Calculated properties

Formula; Symmetry; Theory; net magnetic moment μ [μ_B/atom]
B-Nb2O5; -; HSE06; 0.00
tetragonal RbNb4O6; P4/mmm; r2SCAN; 0.00
monoclinic NaCdGe; P21/c; r2SCAN; 0.00
tetragonal Pd9Tl2Sb; I4mm; r2SCAN; 0.00